Computed values

| Compound | Space group | Case | Theory | Remark | Result |
|---|---|---|---|---|---|
| tetragonal SrTiO3 | I4/mcm | Cu on Ti's site, charge -2, spin 1/2, about C1 symmetry, nucleus: O with 1 Ti at 1.81 Å, 1 Cu at 2.10 Å and 4 Sr at 2.59 to 2.87 Å, 2.1 Å from the atom with the most spin, mean of 2 alike | DFT-HSE06 | some of the distortion may be the host's own | isotropic hyperfine interaction with the oxygen-17 nucleus -7.25 MHz; ¹⁷O anisotropic hfi parameter (A∥ − a)/2 -2.55 MHz; CQ(¹⁷O) -0.45 MHz; quadrupolar asymmetry parameter ηQ 0.60; local spin population from Voronoi analysis 0.009 electrons; atomic s spin population ρs (PAW sphere) 0.001 electrons |
| bare copper(111) versus amorphous SiO2, OH coverage 4.1 nm⁻² | - | initial uptake of HfCl4 after the inhibitor benzotriazole (100 Pa; a layer with a one-molecule gap in each cell wherever it stays), gas-phase precursor at a pressure of 10 Pa | transition-state theory on rev-vdW-DF2//r²SCAN+rVV10 (no better than guessing on published processes) | this method missed its lab check on sticking probabilities; first steps on ideal surfaces, not a film's selectivity; one patch of a glass that a learned potential made; the limits are for a further step that takes 1 s or no time; the slab has a lower form; this approach missed its lab check on selectivity; uptake on Cu(111) may be too high; uptake on SiO2 may be too low | lower bound on the base-10 logarithm of the uptake rate on Cu(111) relative to SiO2 at 150 °C -17.0; lower bound on the base-10 logarithm of the uptake rate on Cu(111) relative to SiO2 at 250 °C -13.1; lower bound on the base-10 logarithm of the uptake rate on Cu(111) relative to SiO2 at 350 °C -12.9; upper bound of log_10(r_Cu(111)/r_SiO2), r = uptake rate, at 150 °C -3.1; upper bound of log_10(r_Cu(111)/r_SiO2), r = uptake rate, at 250 °C -2.4; upper bound of log_10(r_Cu(111)/r_SiO2), r = uptake rate, at 350 °C -2.0 |
| wurtzite ZnO | P63mc | N–N complex (NO–NO), most stable geometry for each charge state | HSEsol | not checked against measurements | relaxation volume at charge -1, Fermi level at the top of the valence band 0.6 Å³; relaxation volume in charge state -1 with the Fermi level at the conduction band minimum -1.7 Å³; formation energy shift per percent of tensile biaxial (001) strain, q = -1, at EF = EV -24 meV/%; strain sensitivity of the defect formation energy under [100] uniaxial tensile stress, signed minimum over orientations (q = -1, Fermi level at VBM) -12 meV/%; formation energy change per unit tensile strain under [100] uniaxial stress, highest value over orientations, q = -1, EF at the valence band maximum -4 meV/% |
| gas-phase reaction BMe2(CF3) → BMe2 + CF3 | - | - | a collision-limit estimate on ωB97M(2)//PBE0-D3(BJ) | not checked against measurements | upper limit of log10 k∞ (k∞ in s⁻¹) at 200 °C -30.4; upper limit of log10 k∞ (k∞ in s⁻¹) at 300 °C -21.7; upper limit of log10 k∞ (k∞ in s⁻¹) at 400 °C -15.7 |